When CaPbTi2O6 in Pmm2 is calculated with DFT (PBE) (remark: doubtful), the harmonic average of the effective mass of holes over crystal directions is 1.413 m_e.